First-principles data

Na1 S5 Sc4 [Immm]
functional: r2SCAN
theoretical E_gap: 0.0 eV

3R-CuInO2
functional: DD-r²SCANH with spin-orbit coupling
theoretical E_gap: 2.3 eV